## Cu2O(100) with 5.6 bridging OH per nm² (a model of copper's native oxide) versus amorphous SiO2 with 4.1 OH per nm², initial uptake of (ethylcyclopentadienyl)(pyrrolyl)ruthenium with no inhibitor, precursor at 10 Pa
transition-state theory on optB88-vdW//r²SCAN+rVV10 (no better than guessing on published processes) results
remark: r2SCAN+rVV10 missed its lab check on sticking probabilities; first steps on ideal surfaces, not a film's selectivity; one patch of a glass that a learned potential made; the limits are for a further step that takes 1 s or no time; the slab has a lower form; this approach missed its lab check on selectivity; uptake on SiO2 is rough; uptake on oxidised Cu may be too high
lower limit of log10 of the uptake rate on oxidised Cu over that on SiO2 (250 °C): -6.8
upper limit of log10 of the uptake rate on oxidised Cu over that on SiO2 (250 °C): -4.4